Computed values

When a Zn atom (bonded to 4 O; 2.28 Å from the defect) at interstitial H (charge -1; as a hydroxyl; nearest metals Zn at 2.3 Å, Ga at 2.3 Å, In at 2.6 Å, Ga at 2.7 Å and Ga at 3.2 Å) in am-InGaZnO<sub>4</sub> is calculated with r2SCAN meta-GGA (remark: such values missed their lab check; a learned potential made the glass; it may ionize in a larger cell; metals trap two of the electrons, and in HSE06 such forms are almost never as stable as charge +1; includes a lasting rearrangement of the glass), the ⁶⁷Zn quadrupole coupling constant (C_Q) is -27.4 MHz and the η<sub>Q</sub> is 0.40.
We ran LC-ωPBE-D3(BJ)/SMD//B3LYP-D4 on neutral aqueous hydrolysis of Si(OSiH<sub>3</sub>)(OH)<sub>2</sub>–OSiH<sub>3</sub> (a cluster mimicking SiO<sub>2</sub>) at the Si–O bond (+3 explicit H2O, pure H2O, associative) (remark: this method missed its lab check; in ωB97M-V/SMD it lies below a neighboring minimum, so is no barrier from that side) and found that its ΔG‡(TS1) vs. separated reactants (Si–O formation, 25 °C) is 53.0 kJ mol⁻¹, its Gibbs free energy change from the isolated reactants to the second transition state (involving 2 H transfers) at 25 °C is 83.4 kJ mol⁻¹, its Gibbs free energy of TS3 (H transfer) relative to the separated reactants at 25 °C is 78.2 kJ mol⁻¹ and its ΔG(TS4) vs. separated reactants (Si–O cleavage, 25 °C) is 81.3 kJ mol⁻¹.